Calculated properties

| compound | system | method | remark | result |
|---|---|---|---|---|
| antiparallel bilayer of MoS2 in AbA CbC stacking | registry given bottom first, anions in caps | DFT (LDA) | not checked against measurements | calculated band gap 1.3 eV |
| polar o-Hf0.5Zr0.5O2 with 6.25% of the cations replaced by Ce | (111) film, +2% biaxial strain, one Hf15Zr15Ce2O64 SQS | HSE06 on r2SCAN+rVV10 geometries | not checked against measurements | calculated band gap (counting any defect levels) 3.9 eV |
| HfO2 (polar orthorhombic Pca2₁) doped with Al on 6.25% of the cation sublattice and charge-balanced by vacancies on 1.56% of O sites | (001) film, +1% biaxial strain, Hf30Al2O63 SQS cell, homogeneous polarization switching via the tetragonal phase | HSE06 on r2SCAN+rVV10 geometries | the tetragonal structure is no minimum here, so the path may pass by others | calculated band gap (at the transition state) 5.3 eV |
| anatase-type TiO2 containing 1 oxygen vacancy and 2 Ti-site Ga for every 16 formula units | space group P2/m, lowest-energy configuration sampled, fully relaxed at zero pressure | HSE06 on r2SCAN+rVV10 geometries | not checked against measurements; its symmetry isn't settled | calculated band gap 3.9 eV |
| (Ca, Zr)-codoped GaN in the rocksalt structure (16.7% and 16.7% of cation sites, respectively) | fully relaxed, single Ga32Ca8Zr8N48 SQS | HSE06 on r2SCAN+rVV10 geometries | this method missed its lab check | calculated band gap (counting any defect levels) 2.8 eV |
| ZrO2 in the tetragonal P42/nmc structure with Zn replacing 3.12% of the cations, charge-balanced by vacancies on 1.56% of the O sites | Zr31ZnO63 SQS supercell, one configuration, matched to the polar phase's (111) plane at +2% biaxial strain, own lowest-energy orientation | HSE06 on r2SCAN+rVV10 geometries | not checked against measurements; the tetragonal cell is distorted, and is tetragonal only on average | calculated band gap (counting any defect levels) 5.4 eV |
| wurtzite-type GaN with magnesium substituted on 16.7% and titanium on 16.7% of the cation sites | (0001) film, -2% biaxial strain, one Ga32Mg8Ti8N48 SQS | HSE06 on r2SCAN+rVV10 geometries | this method missed its lab check | calculated band gap (counting any defect levels) 2.6 eV |
| w-ZnO with a 180° domain wall on (21-30) | array of kinks spaced 2.5 cells apart on an IDB*, wall moves as the kinks move, +4% equibiaxial strain in the (0001) plane | HSE06 on r2SCAN+rVV10 geometries | not checked against measurements; small changes of the gap are unreliable | calculated band gap (of a single domain, on the supercell's k-mesh) 2.5 eV; calculated band gap (with the walls, on the supercell's k-mesh) 2.5 eV; upward shift of the valence band top from its single-domain position 0.01 eV; E_c − E_c(single domain) 0.01 eV |
| tetragonal HfO2:Sn (P42/nmc, Sn at 12.5% of cations) | fully relaxed, single Hf28Sn4O64 SQS | hybrid DFT (HSE06) | not checked against measurements; the tetragonal cell is distorted, and is tetragonal only on average | calculated band gap (counting any defect levels) 5.6 eV |
| ZrO2 (polar orthorhombic Pca2₁) doped with Sc on 6.25% of the cation sublattice and charge-balanced by vacancies on 1.56% of O sites | (001) thin film, in-plane biaxial strain +3%, one Zr30Sc2O63 quasirandom supercell, homogeneous ferroelectric switching along the Pbcm path in which O²⁻ penetrates the cation planes | HSE06 on r2SCAN+rVV10 geometries | - | calculated band gap (at the transition state) 4.4 eV |
| monoclinic Hf0.5Zr0.5O2 (P21/c) alloyed with Y and Ta at 3.12% and 3.12% of the metal sites, respectively | fully relaxed, single Hf15Zr15YTaO64 SQS | DFT (LDA) | not checked against measurements | calculated band gap (counting any defect levels) 3.6 eV |
| (100)-oriented 180° domain boundary in polar orthorhombic Hf0.5Zr0.5O2, space group Pca2_1 | with the tetragonal pattern reversed and the polar layers in register, cations ordered in planes that alternate along c | HSE06 on r2SCAN+rVV10 geometries | not checked against measurements | calculated band gap (of a single domain, on the supercell's k-mesh) 5.6 eV; calculated band gap (with the walls, on the supercell's k-mesh) 5.5 eV; upward shift of the valence band top from its single-domain position 0.17 eV; E_c − E_c(single domain) 0.01 eV |
| Al0.83Sc0.17N (wurtzite), Lu content 8.33% of cation sites | stress-free, single Al36Sc8Lu4N48 special quasirandom structure, collective polarization reversal through the hexagonal-BN-like intermediate | HSE06 on r2SCAN+rVV10 geometries | - | calculated band gap (at the transition state) 3.1 eV |
| HfO2 in the polar orthorhombic Pca2_1 structure with La replacing 6.25% and Gd replacing 6.25% of the cations, charge-balanced by vacancies on 3.12% of the O sites | fully relaxed, single Hf28La2Gd2O62 SQS | HSE06 on r2SCAN+rVV10 geometries | not checked against measurements; 4f levels left out | calculated band gap (counting any defect levels) 5.4 eV |
| polar o-ZrO2 with 6.25% of the cations replaced by Ce | (001) thin film, in-plane biaxial strain +1%, one Zr30Ce2O64 quasirandom supercell, homogeneous ferroelectric switching along the Pbcm path in which O²⁻ penetrates the cation planes | HSE06 on r2SCAN+rVV10 geometries | - | calculated band gap (at the transition state) 3.9 eV |
| vacancy-compensated Mg-doped zinc-blende Al0.67Sc0.33N (18.8% of cation sites substituted, 6.25% of N sites vacant) | fully relaxed, single Al23Sc16Mg9N45 SQS | DFT-PBEsol | the same calculation in HSE06 missed its lab check | calculated band gap (counting any defect levels) 1.1 eV |
| (Zn, Si)-codoped Al0.75Sc0.25N in the rocksalt structure (8.33% and 8.33% of cation sites, respectively) | fully relaxed, single Al28Sc12Si4Zn4N48 SQS | DFT (r2SCAN) | the same calculation in HSE06 missed its lab check | calculated band gap (counting any defect levels) 1.3 eV |
| wurtzite-type GaN with magnesium substituted on 16.7% and titanium on 16.7% of the cation sites | fully relaxed, single Ga32Mg8Ti8N48 SQS | HSE06 on r2SCAN+rVV10 geometries | this method missed its lab check | calculated band gap (counting any defect levels) 2.8 eV |
| polar orthorhombic (Pca21) Hf0.5Zr0.5O2 with Mg on 3.12% of the cation sites and compensating vacancies on 1.56% of the O sites | clamped to the polar phase's (001) plane at -3% biaxial strain, in its own lowest orientation, one quasi-random Zr16Hf15MgO63 cell | HSE06 on r2SCAN+rVV10 geometries | not checked against measurements | calculated band gap (counting any defect levels) 5.3 eV |
| tetragonal (P42/nmc) ZrO2 with Ge on 6.25% of the cation sites | clamped to the polar phase's (111) plane at -3% biaxial strain, in its own lowest orientation, one quasi-random Zr30Ge2O64 cell | HSE06 on r2SCAN+rVV10 geometries | not checked against measurements; the tetragonal cell is distorted, and is tetragonal only on average | calculated band gap (counting any defect levels) 5.8 eV |
| antipolar orthorhombic (Pbca) Hf0.5Zr0.5O2 with Al on 12.5% of the cation sites and Nb on 12.5% of the cation sites | stress-free, one quasi-random Hf12Zr12Al4Nb4O64 cell | HSE06 on r2SCAN+rVV10 geometries | not checked against measurements | calculated band gap (counting any defect levels) 4.4 eV |
| 5-layer stack of WSe2 in AbA CaC AbA CaC AcA stacking | registry given bottom first, anions in caps | HSE06 on r2SCAN+rVV10 geometries | not checked against measurements | calculated band gap 1.6 eV |
| monoclinic P21/c phase of Hf0.5Zr0.5O2 with 12.5% substitutional Nb on the cation sublattice, compensated by vacancies on 3.12% of the same sublattice | fully relaxed, single Zr14Hf13Nb4O64 SQS | hybrid DFT (HSE06) | not checked against measurements | calculated band gap (counting any defect levels) 4.7 eV |
| layered hexagonal phase of AlN with an yttrium cation fraction of 16.7%, constrained to stay flat | -3% biaxial strain relative to the wurtzite phase's (0001) plane, one Al40Y8N48 SQS cell | HSE06 on r2SCAN+rVV10 geometries | this method missed its lab check | calculated band gap (counting any defect levels) 3.0 eV |
| ZrO2 (polar orthorhombic Pca2₁) doped with Sr on 3.12% of the cation sublattice and charge-balanced by vacancies on 1.56% of O sites | (111) film, -2% biaxial strain, Zr31SrO63 SQS cell, homogeneous polarization switching with polar and spacer layers interchanged | HSE06 on r2SCAN+rVV10 geometries | - | calculated band gap (at the transition state) 5.2 eV |
| wurtzite-type GaN with calcium substituted on 12.5% and silicon on 12.5% of the cation sites | stress-free, single Ga36Ca6Si6N48 special quasirandom structure, collective polarization reversal through the hexagonal-BN-like intermediate | HSE06 on r2SCAN+rVV10 geometries | - | calculated band gap (at the transition state) 2.4 eV |
| t-phase Hf0.5Zr0.5O2 (space group P42/nmc) with 12.5 cation% Ga and 12.5 cation% Ta | fully relaxed, single Hf12Zr12Ga4Ta4O64 SQS | HSE06 on r2SCAN+rVV10 geometries | not checked against measurements | calculated band gap (counting any defect levels) 5.3 eV |
| wurtzite GaN with La on 16.7% of the cation sites | (0001) film at +2% biaxial strain, one quasi-random Ga40La8N48 cell | HSE06 on r2SCAN+rVV10 geometries | this method missed its lab check | calculated band gap (counting any defect levels) 2.5 eV |
| HfO2 (polar orthorhombic Pca2₁) doped with Mn on 3.12% of the cation sublattice and charge-balanced by vacancies on 1.56% of O sites | fully relaxed, single Hf31MnO63 SQS | DFT (LDA) | not checked against measurements | calculated band gap (counting any defect levels) 1.1 eV |
| w-Al0.75Sc0.25N with 6.25% O on the anion sublattice and 2.08% compensating vacancies on the cation sublattice | (0001) film, -2% biaxial strain, one Al35Sc12N45O3 SQS | HSE06 on r2SCAN+rVV10 geometries | this method missed its lab check | calculated band gap (counting any defect levels) 4.7 eV |
| WZ Al0.67Sc0.33N (bulk) | ordered alloy with zigzag chains of the rarer cation, at +1% biaxial strain in its (0001) plane | LDA on r2SCAN+rVV10 geometries | not checked against measurements | calculated band gap 2.5 eV |
| wurtzite-type GaN with calcium substituted on 25% and tantalum on 12.5% of the cation sites | fully relaxed, single Ga30Ca12Ta6N48 SQS | hybrid DFT (HSE06) | this method missed its lab check | calculated band gap (counting any defect levels) 2.4 eV |